{"compound": "Al3AsSb2", "space_group": "P3m1", "system": "neutral Al_Sb (site 1 of 4), 48-atom cell", "method": "PBEsol+D3(BJ)", "computed gap between filled and empty levels [eV]": 0.000}
{"compound": "rock-salt ScN", "space_group": "Fm-3m", "method": "GGA-PBE", "remark": "doubtful: the k-points may have missed a band edge, or a crossing of bands", "computed gap between filled and empty levels [eV]": 0.024}
{"compound": "Ca2AuAs", "space_group": "Immm", "system": "Na substituting for Ca, under -3% of biaxial strain in the (110) plane (on the ordered crystal's own axes), 25% Na", "method": "DFT-LDA", "computed gap between filled and empty levels [eV]": 0.000}
{"compound": "lead tin selenide (Pb2SnSe3)", "space_group": "P2/m", "system": "neutral V_Se (site 2 of 4), 24-atom cell", "method": "HSEsol", "computed gap between filled and empty levels [eV]": 0.000}
{"compound": "MoSeTe", "space_group": "P-6m2", "system": "Bi substituting for Te, 1 in 8", "method": "optB88-vdW", "computed gap between filled and empty levels [eV]": 0.000}
{"compound": "ordered Sc0.8Al0.2N", "space_group": "Immm", "system": "Ge_N (site 3 of 3), 20% Ge", "method": "WC", "computed gap between filled and empty levels [eV]": 0.000}
{"compound": "ordered In0.5Al0.5P0.5Sb0.5", "space_group": "R3m", "system": "Ge_P, 1 in 7", "method": "WC", "computed gap between filled and empty levels [eV]": 0.000}
{"compound": "ordered In0.25Ga0.75Sb0.75As0.25", "space_group": "Amm2", "method": "GGA-PBE", "computed gap between filled and empty levels [eV]": 0.000}
{"compound": "lead tin selenide (PbSn4Se5)", "space_group": "I4/mmm", "system": "Ga_Sn (site 1 of 2), 25% Ga", "method": "GGA-PBEsol", "computed gap between filled and empty levels [eV]": 0.000}
{"compound": "Li4H3ZnN3", "space_group": "Imm2", "system": "C_N (site 1 of 2), 16.7% C", "method": "GGA-PBE", "computed gap between filled and empty levels [eV]": 0.000}
{"compound": "VSeO4", "space_group": "P2_1/c", "system": "neutral v_O (next to 1 Se and 2 V), 48-atom cell", "method": "GGA-PBEsol", "computed gap between filled and empty levels [eV]": 0.190}
{"compound": "MoSTe", "space_group": "Cm", "system": "Bi_Mo (next to 1 S and 5 Te), 25% Bi", "method": "r²SCAN", "computed gap between filled and empty levels [eV]": 0.000}
{"compound": "Ge3SSeTe", "space_group": "P3m1", "system": "Al_Ge (next to 3 S and 3 Se), 1 in 12", "method": "GGA-PBEsol", "computed gap between filled and empty levels [eV]": 0.000}
{"compound": "chromium manganese oxide (CrMnO4)", "space_group": "P2_1/m", "method": "r²SCAN", "computed gap between filled and empty levels [eV]": 0.000}
{"compound": "indium gallium sulfide (InGaS3)", "space_group": "R32", "system": "Ge_Ga, 25% Ge", "method": "AM05", "remark": "doubtful: the moment doesn't fit the electron count, so bands are partly filled on this k-mesh", "computed gap between filled and empty levels [eV]": 0.000}
{"compound": "ordered CdSe0.5Te0.5", "space_group": "R3m", "system": "S_Se, 1 in 7", "method": "GGA-PBEsol", "computed gap between filled and empty levels [eV]": 0.131}
{"compound": "Pb2MgSeTe2", "space_group": "P3m1", "system": "Tl_Pb (next to 6 Te), 1 in 8", "method": "GGA-PBEsol", "computed gap between filled and empty levels [eV]": 0.000}
{"compound": "nevskite (bismuth monoselenide)", "system": "Sb_Bi (site 2 of 3), 4.17% Sb", "method": "r²SCAN", "computed gap between filled and empty levels [eV]": 0.000}
{"compound": "ordered AlP0.8As0.2", "space_group": "R3m", "system": "neutral V_P (site 1 of 4), 30-atom cell", "method": "GGA-PBE", "computed gap between filled and empty levels [eV]": 0.000}
{"compound": "CuPt-ordered InGaAs2", "space_group": "R3m", "system": "Sn substituting for In, 1 in 7", "method": "r²SCAN", "computed gap between filled and empty levels [eV]": 0.000}
{"compound": "ordered In0.4Ga0.6As", "space_group": "Cm", "system": "neutral Cu_i, 30-atom cell", "method": "GGA-PBE", "computed gap between filled and empty levels [eV]": 0.000}
{"compound": "carbon", "system": "B_C in a sheet, 1 in 32", "method": "HSE", "computed gap between filled and empty levels [eV]": 0.000}
{"compound": "ordered Ge0.625Si0.375", "space_group": "P3m1", "system": "Al_Ge (site 3 of 5), 20% Al", "method": "optB88-vdW", "computed gap between filled and empty levels [eV]": 0.000}
{"compound": "InGa5As2Sb4", "space_group": "P3m1", "system": "Se_As (next to 4 Ga), 1 in 6", "method": "GGA-PBEsol", "computed gap between filled and empty levels [eV]": 0.000}
{"compound": "ordered Cd0.8Zn0.2S0.4Te0.6", "space_group": "Cm", "system": "neutral V_Cd (next to 1 S and 3 Te), 30-atom cell", "method": "optB86b-vdW", "computed gap between filled and empty levels [eV]": 0.000}
{"compound": "Sr6GaN5", "space_group": "P63/mcm", "method": "HSE06@PBE", "computed gap between filled and empty levels [eV]": 1.256}
{"compound": "iridium cobalt silicide (IrCo3Si4)", "space_group": "R3", "system": "Au_Ir, 1 in 4", "method": "GGA-PBEsol", "computed gap between filled and empty levels [eV]": 0.000}
{"compound": "PX-phase lead titanate", "system": "In_Pb, 1 in 8", "method": "PBE0", "computed gap between filled and empty levels [eV]": 2.179, "net spin moment of the cell [μB]": 1, "largest spin moment on one atom [μB]": 0.114}
{"compound": "HgZn2S2Se", "space_group": "P3m1", "system": "Al_Hg (next to 1 S and 3 Se), 16.7% Al", "method": "WC", "computed gap between filled and empty levels [eV]": 0.000}
{"compound": "In6PAs5", "space_group": "P2", "system": "Si_As (site 3 of 3), 1 in 10", "method": "WC", "computed gap between filled and empty levels [eV]": 0.000}
{"compound": "ordered Al0.5Ga0.5As0.25P0.25Sb0.5", "space_group": "Pm", "method": "rSCAN", "computed gap between filled and empty levels [eV]": 0.000}
{"compound": "calcium magnesium iodide (CaMg2I6)", "system": "neutral V_Mg in a sheet, 27-atom cell", "method": "HSE", "computed gap between filled and empty levels [eV]": 2.157}